Calculated properties

With MS-PBEl, we obtain for CdGeTe (#156) a density of states within about 0.2 eV of the Fermi level of 0.368 states/eV per atom and a mean Fermi velocity of 7.364 10⁵ m/s.